Computed values

- NbW (P4/nmm): r2SCAN crystallographic density Dx 13.66 g cm⁻³, average nearest-neighbor distance 2.776 Å
- Zn2SnGeAs4 (Ama2): r2SCAN volume per atom 24.1 Å3/atom